orthorhombic Mg<sub>2</sub>PdCuGa<sub>4</sub> (No. 38) by r²SCAN => optical dielectric constant (real part, 633 nm) -7.3, imaginary part of the dielectric function at 633 nm 22
C7H13NO4 (Pc) by r2SCAN+rVV10 => electron density-of-states effective mass 5.5 m₀, CB effective density of states at 300 K 3.3e+20 per cm³, gap to the next-higher conduction band 0.00 eV, hole effective mass m<sub>h</sub>* 7.4 m₀, m*<sub>DOS</sub>,h 9.7 m₀, valence band effective density of states N<sub>v</sub> at 300 K 7.6e+20 per cm³
tetragonal Pt<sub>5</sub>Be<sub>4</sub>Zn (No. 123) by r²SCAN => imaginary part of the interband dielectric function at 0.5 eV 21, imaginary part of the interband dielectric function at 0.75 eV 18, imaginary part of the interband dielectric function at 1 eV 23, imaginary part of the interband dielectric function at 1.25 eV 22, imaginary part of the interband dielectric function at 1.5 eV 21, imaginary part of the interband dielectric function at 2 eV 16
orthorhombic KTl<sub>2</sub>CaCl<sub>5</sub> (No. 36) by r2SCAN+rVV10 => absolute value of the nuclear quadrupole coupling constant of calcium 1.17 MHz, highest-frequency Ca NQR line 0.246 MHz
rhombohedral BaAl (No. 166) by r2SCAN+rVV10 => spectral width of the hyperbolic regime 0.00 eV, interband ε<sub>2</sub> averaged over 800–2500 nm 21
Pr2Ni7 (R-3m) by r²SCAN => heat of formation -0.23 eV atom⁻¹
Ti7P2S2 (Imm2) by r²SCAN => ω<sub>p</sub> 2.26 eV, square root of the mean-square Fermi velocity 2.38 ×10⁵ m/s, electrical resistivity times electron MFP 24.1 ×10⁻¹⁶ Ω m², smallest principal plasma frequency 1.76 eV, largest principal value of ω<sub>p</sub> 2.50 eV, ρ<sub>0λ</sub> along the best axis 20.3 ×10⁻¹⁶ Ω m²
MnIr5Ga4 (P4/mmm) by r²SCAN => Fermi-level DOS including spin-orbit effects 0.17 per eV per atom